First-principles data

| Formula | Space group | System | Theory | Energy relative to the unstrained cell [meV/atom] | Mean in-plane stress, positive in tension [GPa] |
|---|---|---|---|---|---|
| MgZn5O6 | R3 | +3% biaxial strain in the (10-10) plane | MACE-MPA-0+D3(BJ) (machine-learned potential) | 12.62 | 5.653 |